Formula  Symmetry  Functional  Remark  Ti-site bond distance averaged over the first neighbor shell [Å]
Ti3VAu2  Cm  GGA-PBEsol  doubtful: the result may have an error that comes from the set-up or the analysis  2.875
Hf3Ti5C4S2O2  Pm  GGA-PBEsol  -  2.194
ordered Ti2Te2.5S0.5  C2/m  r²SCAN  doubtful: the result may have an error that comes from the set-up or the analysis  2.664
Ti5Fe  C2/m  GGA-PBEsol  -  2.838